DFT results

Formula, Space group, Functional, Remark, Incompressibility [GPa]
PdSn₂, #58, BEEF-vdW, -, 63
MgY₂SiO₆, #148, PBEsol, -, 174
Zr₃C₂, #12, PBEsol, -, 166
LaZn₄In, #65, PET-OMAD-S (machine-learned potential), -, 72
Li₂CaSiSe₄, #82, PBEsol, -, 31
ordered La₂Sc₂Se₀.₅S₀.₅, #12, PBEsol, -, 49
CaSrGe, #216, PET-OMat-S (machine-learned potential), -, 31
Cd₄MnSeTe₄, #160, PET-OMat-S (machine-learned potential), not the ground state, 37
HfTi₂Ru₃, #123, PET-OMAD-S (machine-learned potential), -, 202
ordered Mg₀.₅Hg₀.₂₅Zn₀.₂₅Te, #25, PBEsol, -, 40
TaNb3C4, Pm-3m, PBEsol, -, 328
Al₆NP₅, #25, PBEsol, -, 94